Simulation summary

Q: What does B2GP-PLYP-D3(BJ)//ωB97X-D3(BJ) give for the gas-phase dissociative ionization e⁻ + InCl3(PH3) → InCl3⁺ + PH3 + 2 e⁻ (remark: not checked against measurements)?
A: The minimum energy thermochemically required for the reaction at 0 K is 11.78 eV.

Task: estimate the CCSD(T)//ωB97X-D3(BJ) result for the gas-phase DEA reaction InFBr + e⁻ → InF + Br⁻ (remark: not checked against measurements).
Answer: minimum energy thermochemically required for the reaction at 0 K -2.10 eV

Task: estimate the r2SCAN-D4//ωB97X-D3(BJ) result for the gas-phase ion-pair formation e⁻ + GeH3(NEt2) → GeH3⁻ + NEt2⁺ (rearranged) + e⁻ (remark: not checked against measurements).
Answer: minimum energy thermochemically required for the reaction at 0 K 6.34 eV

Task: estimate the B2GP-PLYP-D3(BJ)//ωB97X-D3(BJ) result for the reaction NH2I(g) + e⁻ → NHI⁺(g) + H(g) + 2e⁻ (remark: not checked against measurements; a ground state's spin is unsure).
Answer: minimum energy thermochemically required for the reaction at 0 K 13.49 eV

Task: estimate the ωB97M-V//ωB97X-D3(BJ) result for the gas-phase dissociative ionization e⁻ + MoOCl(OEt) → MoCl(OEt) + O⁺ + 2 e⁻ (remark: not checked against measurements).
Answer: minimum energy thermochemically required for the reaction at 0 K 20.41 eV

Q: What does B2GP-PLYP-D3(BJ)//ωB97X-D3(BJ) give for the gas-phase dissociative electron attachment e⁻ + SnH3(NEt2) → SnH2(NEt2)⁻ + H (remark: not checked against measurements)?
A: The minimum energy thermochemically required for the reaction at 0 K is 1.09 eV.

Q: What does B2GP-PLYP-D3(BJ)//ωB97X-D3(BJ) give for the gas-phase dissociative ionization e⁻ + AlH2(SiH3) → AlH(SiH3)⁺ + H + 2 e⁻ (remark: not checked against measurements)?
A: The minimum energy thermochemically required for the reaction at 0 K is 9.96 eV.

Q: What does B2GP-PLYP-D3(BJ)//ωB97X-D3(BJ) give for the gas-phase DI process e⁻ + Ge(NH2)4 → 2e⁻ + Ge(NH2)3⁺ + NH2 (remark: not checked against measurements)?
A: The minimum energy thermochemically required for the reaction at 0 K is 9.77 eV.

Q: What does B2GP-PLYP-D3(BJ)//ωB97X-D3(BJ) give for the gas-phase DEA reaction SiHFClI + e⁻ → SiHFI + Cl⁻ (remark: not checked against measurements)?
A: The minimum energy thermochemically required for the reaction at 0 K is 1.16 eV.

Task: estimate the B2GP-PLYP-D3(BJ)//ωB97X-D3(BJ) result for the gas-phase DEA reaction PtO(OH) + e⁻ → Pt(OH)⁻ + O (remark: not checked against measurements; spin-contaminated).
Answer: minimum energy thermochemically required for the reaction at 0 K 2.35 eV

Task: estimate the B2GP-PLYP-D3(BJ)//ωB97X-D3(BJ) result for the gas-phase DI process e⁻ + MoF3(NH2) → 2e⁻ + MoF3⁺ + NH2 (remark: not checked against measurements).
Answer: minimum energy thermochemically required for the reaction at 0 K 12.42 eV

Q: What does r2SCAN-D4//ωB97X-D3(BJ) give for the gas-phase ion-pair dissociation e⁻ + IrOCl4 → IrOCl3⁺ + Cl⁻ + e⁻ (remark: not checked against measurements)?
A: The minimum energy thermochemically required for the reaction at 0 K is 7.75 eV.